acetic acid adsorbed on bare amorphous HfO2, coverage 0.84 per nm², reacted: split into C2H3O2 (on Hf) and H (on O), 1 O-H bond opened | ωB97M-V//r2SCAN+rVV10 (remark: not checked against measurements; one small patch, and a learned potential made the glass; other products may be lower) | reaction energy for chemisorption from the gas, with reaction at the surface (negative = exothermic) -2.72 eV
ZrCp(NMe2)3 adsorbed on bare θ-TaN(0001), ending in Ta, coverage 1.12 per nm², reacted: split into ZrC11H22N3 (on Ta) and H (on Ta), 4 Zr-C and 2 C-H bonds opened and 1 Zr-H bond formed | vdW-DF2 (remark: the same calculation in r2SCAN+rVV10 missed its lab check; the surface is metastable, as it has a lower form; other products may be lower) | reaction energy for chemisorption from the gas, with reaction at the surface (negative = exothermic) -3.83 eV
O3 adsorbed on bare Ge(111), with adatoms and rest atoms (2×2), coverage 0.60 per nm², reacted: split into O2 (on Ge) and O (on Ge), 1 O-O bond opened | rev-vdW-DF2//r2SCAN+rVV10 (remark: the same calculation in r2SCAN+rVV10 missed its lab check; other products may be lower) | reaction energy for chemisorption from the gas, with reaction at the surface (negative = exothermic) -5.89 eV
acetic acid adsorbed on GaN(0001), with H on three in four of the top Ga atoms, coverage 0.95 per nm², reacted: C2H5O2 (with H from the surface, on Ga) | r2SCAN+rVV10 (remark: not checked against measurements; the slab has an unscreened polarization field; other products may be lower) | reaction energy for chemisorption from the gas, with reaction at the surface (negative = exothermic) -1.96 eV